With SevenNet-0 (machine-learned potential), we obtain for tetragonal In$_{2}$PtSc [I4/mmm, #139] (remark: doubtful: it relaxed to a cell whose proportions differ from the given one's by over 8%) an enthalpy of formation of -0.67 eV atom⁻¹.
With HSE06+D3(BJ), we obtain for a nanosheet of monoclinic BiTe$_{2}$ [C2/m, #12] (number of layers: 1) (remark: doubtful: it includes the strain energy of another functional's geometry) an enthalpy of formation of 0.11 eV atom⁻¹.
With SevenNet-l3i5 (machine-learned potential), we obtain for tetragonal GaHf$_{2}$Ni$_{2}$Sb [I$\bar{4}$2d, #122] an enthalpy of formation of -0.65 eV atom⁻¹.
With PET-MAD-S 1.6 (machine-learned potential), we obtain for orthorhombic AgAsLa$_{2}$ [Cmcm, #63] an enthalpy of formation of -0.92 eV atom⁻¹.
With DFT (r2SCAN), we obtain for rhombohedral CuNi$_{3}$ [R$\bar{3}$m, #166] (remark: doubtful: it includes the strain energy of another functional's geometry) an enthalpy of formation of 0.03 eV atom⁻¹.
Calculations on tetragonal Ag$_{2}$BaSn$_{12}$Sr [I4/mmm, #139] with PET-MAD-S 1.6 (machine-learned potential) yield an enthalpy of formation of -0.09 eV atom⁻¹.
Calculations on monoclinic Cd$_{4}$Mg$_{2}$Se$_{5}$Te [Cm, #8] with hybrid DFT (HSE06) yield an enthalpy of formation of -0.91 eV atom⁻¹.
With DFT (r2SCAN), we obtain for monoclinic Al$_{2}$Ga$_{2}$S$_{2}$Se$_{3}$ [Cm, #8] an enthalpy of formation of -0.71 eV atom⁻¹.
With DFT (r2SCAN), we obtain for orthorhombic Al$_{3}$As$_{3}$In$_{2}$P$_{2}$ [Imm2, #44] an enthalpy of formation of -0.54 eV atom⁻¹.
Calculations on rhombohedral Br$_{6}$Tl$_{2}$Zr [R$\bar{3}$, #148] with r2SCAN+rVV10 yield an enthalpy of formation of -1.57 eV atom⁻¹.
Calculations on orthorhombic B$_{2}$NP [Pmn2$_{1}$, #31] with PET-MAD-S 1.6 (machine-learned potential) yield an enthalpy of formation of -0.38 eV atom⁻¹.
Calculations on rhombohedral CaPdPt$_{2}$Sr$_{3}$ [R3m, #160] with DFT (PBEsol) yield an enthalpy of formation of -0.62 eV atom⁻¹.